Calculated properties

crystal & system & functional & remark & result \\
\hline
gaseous MoCp2F & name: bis(cyclopentadienyl)fluoromolybdenum & binary-encounter-Bethe (BEB) theory on G0W0 levels//ωB97X-D3(BJ) & not checked against measurements & maximum total ionisation cross section by electron impact 32.0 Å²; peak position of the electron-impact ionization cross section 73 eV \\
alpha-alumina & Si_Al-N_O pair, charge +1, spin 1/2, about C1 symmetry, nucleus: Al with 5 O at 1.86 to 1.97 Å and 1 N at 1.93 Å, 1.93 Å from the atom with the most spin & r²SCAN on HSE06 geometries & the isotropic part lacks core polarization & a_iso(²⁷Al) -21.9 MHz; axial part b of the aluminum-27 hyperfine interaction (A∥ = A_iso + 2b) 1.10 MHz \\